Calculated properties

1. CaScGa2 (P4/mmm): r2SCAN (remark: metallic, and in good metals electrons carry most of the heat) bulk-to-shear modulus ratio 1.96, P-wave velocity VP 4.69 km s⁻¹, vt 2.58 km s⁻¹, mean sound velocity vm 2.88 km s⁻¹, T_Debye 309 K, minimum phonon thermal conductivity 0.71 W m⁻¹ K⁻¹